DFT results

K5LiSb2(11-20) (R-3m), slab thickness = 11.9 Å by PBEsol => E_surf 0.27 J m⁻²
BaSb2Th(11-20) (R-3m), slab thickness = 9.2 Å by HSE06 => computed lowest direct band-gap energy E_dir 0.876 eV
CaZr2Pd9 (P4/mmm), Ta substituting for Zr, 1 in 4 by HSE06 => ΔE_sub 1.39 eV
CaO4Tl2 (Cmcm), lead-for-thallium substitution (Pb(Tl)), 1 out of 12 by r2SCAN+rVV10 => ΔE_sub -0.55 eV
Co5Mn6Ni (Immm), neutral missing manganese atom (v(Mn)) (next to 6 Co and 2 Ni), periodic cell with 24 atoms by r2SCAN => mean density of states in a window of roughly ±0.4 eV centred on EF 0.748 states/eV per atom, spin polarization ratio near the Fermi energy 22.89 %, total spin magnetic moment of the cell 53.62 Bohr magnetons, maximum site-projected spin moment 3.412 Bohr magnetons
Ga2STe2 (Imm2) by PBEsol => formation energy per atom -0.39 eV atom⁻¹
Mo2ReS8Zr (Pmm2) by r2SCAN => mean density of states in a window of roughly ±0.4 eV centred on EF 0.387 states/eV per atom
FeMnNiPd (Cm), neutral nickel antisite on the palladium site (Ni(Pd)), 32 atoms per supercell, pure elements as reference by r2SCAN (remark: doubtful) => ΔEf 0.39 eV
As3Ga2In2P (Pm), silicon-for-arsenic substitution (Si(As)) (site 6 of 6), 1 out of 12 by HSE06 => computed largest spacing between adjacent energy levels near the Fermi level 0.559 eV, computed energy separation between the highest filled and lowest empty states 0.000 eV
Mo2C (R-3m), (11-20) surface, 7.4 Å film by PBEsol => electron work function 4.12 eV [experiment: Mo2C (phase not stated): work function = 4.74 eV]
Ag3Au2In16Ni3 (I222) by r2SCAN => volume 20.7 Å^3/atom
Al2Co3Ga2(0001) (R-3m), slab thickness = 12.8 Å by HISS (remark: doubtful: it includes the strain energy of another functional's geometry) => E_surf 1.67 J m⁻²